First-principles data

| crystal | symmetry | system | functional | remark | isotropic ²⁹Si hyperfine parameter A_iso [MHz] | anisotropic part b of the silicon-29 hyperfine interaction (where A∥ = a + 2b) [MHz] |
|---|---|---|---|---|---|---|
| beta-Si3N4 | P63/m | Ti on Si's site next to a vacancy of N, charge -3, spin 1, on the N site with 3 Si at a mean 1.74 Å, about Cs symmetry, nucleus: Si with 4 N at 1.66 to 1.76 Å, 3.3 Å from the atom with the most spin | DD-PBE0 on HSE06 geometries | the ground state is unsure; the isotropic part lacks core polarization | -12.7 | -0.89 |
| 4H-silicon carbide | - | C–P complex (C_i–P_Si), 4H polytype, charge 0, spin 1/2, on the hexagonal site of Si, about Cs symmetry, nucleus: Si with 4 C at 1.83 to 1.89 Å, 3.62 Å from the atom with the most spin, mean of 2 alike | PBEsol on HSE06 geometries | the isotropic part lacks core polarization | -14.6 | -0.98 |
| diamond cubic silicon | - | C–Sb complex (C_i–Sb_Si), charge +2, spin 1/2, about Cs symmetry, nucleus: Si with 1 C at 1.82 Å, 2 Si at 2.33 Å and 1 Sb at 2.68 Å, 1.82 Å from the atom with the most spin | DD-PBE0 on HSE06 geometries | the isotropic part lacks core polarization | 26.5 | 0.12 |
| α-quartz SiO2 | P3221 | interstitial F next to interstitial F, charge -1, spin 1/2, about C1 symmetry, nucleus: Si with 4 O at 1.60 to 1.63 Å, 3.44 Å from the atom with the most spin | PBEsol on HSE06 geometries | this charge is never the stable one; HSE06, which gave the structure, may spread the hole too far; the isotropic part lacks core polarization | 14.4 | -0.51 |